HSE06 + one-dimensional multiphonon theory gives N in an interstitial position in c-In2O3 (total magnetic moment 2 μB for q = +1 and 1 μB for q = 0) (remark: the host also self-traps holes; such values missed their lab check badly, and real capture can be far faster) a direct multiphonon hole capture cross-section at 300 K, charge state 0 of 2.1e-19 cm², a direct multiphonon hole capture cross-section at 150 K, charge state 0 of 5.3e-20 cm², a direct multiphonon hole capture cross-section at 450 K, charge state 0 of 8.2e-19 cm², a hole capture coefficient C_p at 300 K by direct multiphonon capture, initial charge state 0 of 1.1e-12 cm³/s and a local Arrhenius activation energy of the cross-section for capturing a hole at charge 0, near 300 K of 0.08 eV.
HISS + one-dimensional multiphonon theory with HSE06 coupling predicts that P on Si's site next to a vacancy of Si in zinc-blende SiGe (F-43m) (an ordered alloy, net spin 1 μB at charge -2 and 0 μB at charge -3) (remark: the same atoms are lower as another defect; such values missed their lab check badly, and real capture can be far faster) has a direct NMP electron capture cross section, 300 K, charge state -2 of 4.8e-19 cm².
r²SCAN + one-dimensional multiphonon theory with HSE06 coupling gives Hf incorporated on the Si sublattice next to a N vacancy in β-Si3N4 (at the N site with 3 Si neighbors (average distance 1.74 Å), spin moment 1 μB in the -2 charge state and 0 μB in the -3 charge state) (remark: the repulsion is overstated; such values missed their lab check badly, and real capture can be far faster) a direct NMP electron capture cross section, 300 K, charge state -2 of 2.9e-22 cm².
DD-r²SCAN + one-dimensional multiphonon theory with HSE06 coupling predicts that Fe incorporated on the Ga sublattice next to H in an interstitial position in GaN (overall spin moment 5 μB when the defect charge is +1, 4 μB when it is 0, metastable arrangement when it is +1) (remark: the carrier changes its orbital on the way; one vibration describes it poorly; from an extrapolated curve; other routes probably dominate; such values missed their lab check badly, and real capture can be far faster) has a direct NMP electron capture cross section, 300 K, charge state +1 of 7e-17 cm².
r²SCAN + one-dimensional multiphonon theory with HSE06 coupling predicts that H in an interstitial position in alpha-BeO (overall spin moment 0 μB when the defect charge is +1, 1 μB when it is 0, metastable arrangement when it is 0) (remark: one charge is never the lowest (negative U); from an extrapolated curve; near or past the s-wave limit, so it only shows fast capture; such values missed their lab check badly, and real capture can be far faster) has a direct NMP electron capture cross section, 300 K, charge state +1 of 5.8e-13 cm².
r²SCAN + one-dimensional multiphonon theory with HSE06 coupling predicts that interstitial C in monoclinic ZrO2 (P21/c) (net spin 1 μB at charge -3 and 0 μB at charge -4, in a metastable form at charge -3) (remark: one charge is never the lowest (negative U); the same atoms are lower as another defect; the host also self-traps holes; other routes probably dominate; such values missed their lab check badly, and real capture can be far faster) has a direct multiphonon hole capture cross-section at 300 K, charge state -4 of 9.5e-22 cm².
r²SCAN + one-dimensional multiphonon theory with HSE06 coupling gives N incorporated on the O sublattice in zircon-type HfSiO4 (overall spin moment 1 μB when the defect charge is +2, 0 μB when it is +1, metastable arrangement when it is +2) (remark: one charge is never the lowest (negative U); the same atoms are lower as another defect; the spin is unsure; from an extrapolated curve; such values missed their lab check badly, and real capture can be far faster) a direct multiphonon hole capture cross-section at 300 K, charge state +1 of 1.1e-21 cm².
HSE06 + one-dimensional multiphonon theory predicts that Ge incorporated on the Y sublattice in bixbyite Y2O3 (at the Y site with 6 O neighbors (average distance 2.28 Å), spin moment 1 μB in the 0 charge state and 0 μB in the -1 charge state) (remark: one charge is never the lowest (negative U); one vibration describes it poorly; such values missed their lab check badly, and real capture can be far faster) has a direct NMP electron capture cross section, 300 K, charge state 0 of 4.3e-18 cm², a direct NMP electron capture cross section, 150 K, charge state 0 of 2.8e-18 cm², a direct NMP electron capture cross section, 450 K, charge state 0 of 9.1e-18 cm², an electron capture coefficient C_n at 300 K by direct multiphonon capture, initial charge state 0 of 7e-11 cm³/s and an activation energy of the electron capture cross-section near 300 K, charge state 0 of 0.04 eV.
DD-r²SCAN + one-dimensional multiphonon theory with HSE06 coupling predicts that Nb on Ga's site in β-Ga2O3 (C2/m) (on the Ga site with 6 O neighbours at a mean 2.00 Å, net spin 0 μB at charge +2 and 1 μB at charge +1) (remark: other routes probably dominate; such values missed their lab check badly, and real capture can be far faster) has a direct NMP electron capture cross section, 300 K, charge state +2 of 4.6e-16 cm².
HSE06 + one-dimensional multiphonon theory predicts that Si on As's site next to a vacancy of Ga in zinc-blende GaAs (F-43m) (net spin 0 μB at charge -2 and 1 μB at charge -3) (remark: the pair isn't bound at some charges; other routes probably dominate; such values missed their lab check badly, and real capture can be far faster) has a direct NMP electron capture cross section, 300 K, charge state -2 of 1.2e-19 cm², a direct NMP electron capture cross section, 150 K, charge state -2 of 7.5e-20 cm², a direct NMP electron capture cross section, 450 K, charge state -2 of 1.3e-19 cm², an electron capture coefficient C_n at 300 K by direct multiphonon capture, initial charge state -2 of 5.7e-12 cm³/s and an activation energy of the electron capture cross-section near 300 K, charge state -2 of 0.01 eV.
HISS + one-dimensional multiphonon theory with HSE06 coupling predicts that Ca on Al's site next to a vacancy of N in wurtzite AlN (P63mc) (net spin 1 μB at charge -1 and 0 μB at charge -2) (remark: a lower electronic state was found; depends on where the coupling is taken; such values missed their lab check badly, and real capture can be far faster) has a direct NMP electron capture cross section, 300 K, charge state -1 of 2.3e-19 cm².
HISS + one-dimensional multiphonon theory with HSE06 coupling predicts that Te on O's site in alpha-Al2O3 (R-3c) (net spin 1 μB at charge -1 and 0 μB at charge -2) (remark: one charge is never the lowest (negative U); such values missed their lab check badly, and real capture can be far faster) has a direct NMP electron capture cross section, 300 K, charge state -1 of 4e-17 cm².
r²SCAN + one-dimensional multiphonon theory with HSE06 coupling predicts that Sn incorporated on the Hf sublattice next to Li in an interstitial position in baddeleyite-type HfO2 (total magnetic moment 0 μB for q = +1 and 1 μB for q = 0) (remark: one charge is never the lowest (negative U); from an extrapolated curve; near or past the s-wave limit, so it only shows fast capture; such values missed their lab check badly, and real capture can be far faster) has a direct NMP electron capture cross section, 300 K, charge state +1 of 4.8e-13 cm².
HSE06 + one-dimensional multiphonon theory gives Li incorporated on the Zn sublattice next to Sn incorporated on the In sublattice in monoclinic InGaZnO4 (#10) (cation-ordered structure, In site coordinated by 6 O, average distance 2.19 Å, total magnetic moment 1 μB for q = +1 and 0 μB for q = 0, metastable configuration for q = +1) (remark: the pair isn't bound at some charges; the carrier changes its orbital on the way; other routes probably dominate; such values missed their lab check badly, and real capture can be far faster) a direct NMP electron capture cross section, 300 K, charge state +1 of 3.7e-22 cm², a direct NMP electron capture cross section, 150 K, charge state +1 of 1.3e-23 cm², a direct NMP electron capture cross section, 450 K, charge state +1 of 4.9e-21 cm², an electron capture coefficient C_n at 300 K by direct multiphonon capture, initial charge state +1 of 8.6e-15 cm³/s and an activation energy of the electron capture cross-section near 300 K, charge state +1 of 0.16 eV.
r²SCAN + one-dimensional multiphonon theory with HSE06 coupling predicts that antisite Si on the C sublattice next to O in an interstitial position in 4H-SiC (C_h site, net magnetic moment 1 μB when the charge is -1 and 0 μB when it is -2) (remark: one charge is never the lowest (negative U); such values missed their lab check badly, and real capture can be far faster) has a direct NMP electron capture cross section, 300 K, charge state -1 of 2.4e-16 cm².
HSE06 + one-dimensional multiphonon theory gives vanadium (V, which isn't a vacancy) on B's site in BN (F-43m) (net spin 0 μB at charge +2 and 1 μB at charge +1) (remark: depends on where the coupling is taken; such values missed their lab check badly, and real capture can be far faster) a direct multiphonon hole capture cross-section at 300 K, charge state +1 of 9.7e-24 cm², a direct multiphonon hole capture cross-section at 150 K, charge state +1 of 1.2e-24 cm², a direct multiphonon hole capture cross-section at 450 K, charge state +1 of 2.5e-23 cm², a hole capture coefficient C_p at 300 K by direct multiphonon capture, initial charge state +1 of 1.1e-16 cm³/s and a local Arrhenius activation energy of the cross-section for capturing a hole at charge +1, near 300 K of 0.07 eV.
r²SCAN + one-dimensional multiphonon theory with HSE06 coupling predicts that Sn on Ti's site in anatase TiO2 (I41/amd) (net spin 1 μB at charge +1 and 0 μB at charge 0) (remark: one charge would lose its carrier to a band; the host also self-traps holes; from an extrapolated curve; such values missed their lab check badly, and real capture can be far faster) has a direct multiphonon hole capture cross-section at 300 K, charge state 0 of 2.5e-18 cm².
r²SCAN + one-dimensional multiphonon theory with HSE06 coupling predicts that Cr incorporated on the Cd sublattice in CdTe (total magnetic moment 3 μB for q = +1 and 4 μB for q = 0) (remark: from an extrapolated curve; near or past the s-wave limit, so it only shows fast capture; such values missed their lab check badly, and real capture can be far faster) has a direct multiphonon hole capture cross-section at 300 K, charge state 0 of 1.1e-13 cm².
HSE06 + one-dimensional multiphonon theory gives Cu on Ti's site in tetragonal SrTiO3 (I4/mcm) (net spin 0 μB at charge +1 and 1 μB at charge 0) (remark: a lower electronic state was found; depends on the cell's size; may include a distortion of the host itself; such values missed their lab check badly, and real capture can be far faster) a direct multiphonon hole capture cross-section at 300 K, charge state 0 of 1.1e-16 cm², a direct multiphonon hole capture cross-section at 150 K, charge state 0 of 8.1e-17 cm², a direct multiphonon hole capture cross-section at 450 K, charge state 0 of 1.3e-16 cm², a hole capture coefficient C_p at 300 K by direct multiphonon capture, initial charge state 0 of 7e-10 cm³/s and a local Arrhenius activation energy of the cross-section for capturing a hole at charge 0, near 300 K of 0.01 eV.
r²SCAN + one-dimensional multiphonon theory with HSE06 coupling predicts that S on O's site in rutile SnO2 (P42/mnm) (net spin 0 μB at charge +6 and 1 μB at charge +5, in a metastable form at charge +5) (remark: it has rearranged away from the named sites; one charge is never the lowest (negative U); the same atoms are lower as another defect; an unsure charge correction; the carrier changes its orbital on the way; from an extrapolated curve; other routes probably dominate; such values missed their lab check badly, and real capture can be far faster) has a direct NMP electron capture cross section, 300 K, charge state +6 of 5.7e-15 cm².
DD-r²SCAN + one-dimensional multiphonon theory with HSE06 coupling predicts that Ru on Zn's site in wurtzite ZnO (P63mc) (net spin 1 μB at charge +3 and 0 μB at charge +2) (remark: the repulsion is overstated; such values missed their lab check badly, and real capture can be far faster) has a direct multiphonon hole capture cross-section at 300 K, charge state +2 of 1.2e-21 cm².
HSE06 + one-dimensional multiphonon theory predicts that Nb incorporated on the In sublattice in InP (total magnetic moment 1 μB for q = +1 and 2 μB for q = 0) (remark: other routes probably dominate; depends on where the coupling is taken; such values missed their lab check badly, and real capture can be far faster) has a direct NMP electron capture cross section, 300 K, charge state +1 of 1.4e-24 cm², a direct NMP electron capture cross section, 450 K, charge state +1 of 2.4e-23 cm² and an electron capture coefficient C_n at 300 K by direct multiphonon capture, initial charge state +1 of 5.9e-17 cm³/s.
r²SCAN + one-dimensional multiphonon theory with HSE06 coupling gives C at a substitutional site next to N at a substitutional site in Ge (total magnetic moment 1 μB for q = 0 and 0 μB for q = -1) (remark: from an extrapolated curve; other routes probably dominate; such values missed their lab check badly, and real capture can be far faster) a direct multiphonon hole capture cross-section at 300 K, charge state -1 of 4.8e-14 cm².
DD-r²SCAN + one-dimensional multiphonon theory with HSE06 coupling predicts that Pt at a substitutional site next to O in an interstitial position in Si (total magnetic moment 1 μB for q = +1 and 0 μB for q = 0) (remark: from an extrapolated curve; such values missed their lab check badly, and real capture can be far faster) has a direct multiphonon hole capture cross-section at 300 K, charge state 0 of 5.2e-14 cm².